Simulation summary

orthorhombic InAl2Y6Mg3 (Immm), shear strain of +3% between the [010] and [001] directions by r2SCAN meta-GGA => lowest optical phonon frequency at Γ (imaginary shown as negative) 50.63 cm-1
orthorhombic Sn2AlGaNi4 (Pmmm) by MACE-MPA-0 (machine-learned potential) => lowest optical phonon frequency at Γ (imaginary shown as negative) -30.68 cm-1
orthorhombic GeHfO4 (Cmmm) by r2SCAN meta-GGA => lowest optical phonon frequency at Γ (imaginary shown as negative) 138.2 cm-1
cubic BiNiHf (F-43m) by SevenNet-0 (machine-learned potential) => lowest optical phonon frequency at Γ (imaginary shown as negative) 119.8 cm-1
LaPd4Ag2 (I4/mmm) by PET-OMAD-S (machine-learned potential) => lowest optical phonon frequency at Γ (imaginary shown as negative) 67.14 cm-1
monoclinic MoP2 (C2/m), (001) plane strained biaxially by +3%, remaining dimensions unchanged by DFT (PBEsol) => lowest optical phonon frequency at Γ (imaginary shown as negative) 171.1 cm-1
hexagonal Zr2CSi (P6_3/mmc) by r2SCAN meta-GGA => lowest optical phonon frequency at Γ (imaginary shown as negative) 82.85 cm-1
NaAsSe2 (R-3m) by vdW-DF-cx => lowest optical phonon frequency at Γ (imaginary shown as negative) 69.71 cm-1
NaBiSeTe (R3m) by DFT (PBEsol) => lowest optical phonon frequency at Γ (imaginary shown as negative) 77.98 cm-1, orientationally averaged electronic relative permittivity εr,∞ 12.57, static refractive index n(0) averaged over directions 3.545
tetragonal Ga4As2BiP (I-4), +1.6% isotropic strain within the (110) plane by PET-OMat-S (machine-learned potential) => lowest optical phonon frequency at Γ (imaginary shown as negative) 60.96 cm-1
orthorhombic Cu4K4SeS3 (Imm2), -1.2% isotropic strain within the (010) plane by DFT (PBEsol) => lowest optical phonon frequency at Γ (imaginary shown as negative) 58.48 cm-1
NaLaAuP (F-43m) by PET-OMat-S (machine-learned potential) => lowest optical phonon frequency at Γ (imaginary shown as negative) 81.13 cm-1, directionally averaged lattice thermal conductivity κL at 300 K 1.061 W/(m·K), mean phonon thermal conductivity κph at 300 K, excluding phonon-isotope scattering 1.061 W/(m·K)